C₁₈H₁₈BNO [P1̄] by r2SCAN+rVV10 -> hole mass (at 12° from [110]) 11 m_e, hole mass (at 12° from [1−10]) 13 m_e
Hf₂Co₂In [Immm] by r2SCAN + SOC -> magnetic anisotropy constant 0.98 MJ/m³, magnetic anisotropy energy 0.26 meV per magnetic atom, magnetic anisotropy field 12 T, magnetic hardness parameter 5.32, bound on the energy product 9 kJ/m³, spin magnetisation 0.21 T
Co₃(P₂O₇)₂ [P2₁/c] by r2SCAN+U -> mean electron mass 7.90 electron masses
ZnSiAsP [I2₁2₁2₁] by GW (G0W0 from r2SCAN) -> calculated band gap 2.0 eV
CoScF5 [C2/c] by r2SCAN+U -> quadrupole coupling size (Sc) 21.9 MHz, highest NQR line (Sc) 4.64 MHz
Ti₃CoPd₂ [P4/mmm] by r2SCAN -> mean Bader charge (Ti) 1.32 e, mean Bader charge (Co) -1.33 e, mean Bader charge (Pd) -1.31 e
ScFe₆Ge₆ [P6/mmm] by r2SCAN -> calculated band gap 0.0 eV
Y3PdSi3 [Imm2] by r2SCAN -> volume 21 Å³ per atom
Rb₂Sr₂WO₆ [C2/m] by r2SCAN shifted to the HSE06 gap -> refractive index at long wavelengths 1.82, electronic permittivity 3.32, refractive index at 589 nm 1.86, birefringence at long wavelengths 0.053, birefringence at 589 nm 0.057, Abbe number 28
GdSi3N5 [P212121] by r2SCAN -> field gradient Vzz (Gd) -19.3 ×10²¹ V/m², field gradient's asymmetry (Gd) 0.96, quadrupole coupling size (Gd) 594 MHz, highest NQR line (Gd) 339 MHz
C₂H₄Li₂N₂O₆S [P2₁/c] by r2SCAN+rVV10 -> mean electron mass 4.90 electron masses
K₂CeYTe₄ [P2/m] by r2SCAN+rVV10 shifted to the HSE06 gap -> calculated onset above band gap 1.00 eV, onset of direct absorption at 10 per μm 3.55 eV, direct absorption at 589 nm 0.17 per μm, efficiency of an ideal solar cell 0.5 μm thick by direct absorption 7.0 %
Rb₃Pm₂ScTe₆ [C2/m] by r2SCAN+rVV10 -> nearest neighbours (Sc–Te) 2.99 Å, nearest neighbours (Pm–Te) 3.15 Å, nearest neighbours (Rb–Te) 3.58 Å
GeH₂I₂ [C2/m] by r2SCAN+rVV10 -> electron mass (along b) 0.26 m_e, electron mass (along a) 0.26 m_e, electron mass (along c) 4.8 m_e
CaPt5As [P4/mmm] by r2SCAN -> states at Fermi level with spin-orbit coupling 0.36 per eV per atom
W₆MoCr [Cmmm] by r2SCAN -> unscreened plasma energy of free electrons 6.05 eV, least unscreened plasma energy over polarisations 5.95 eV, lowest plasmon 15.87 eV, sunlight absorbed by an opaque piece 37 %, daylight through a 10 nm film 17 %, width of hyperbolic range 0.00 eV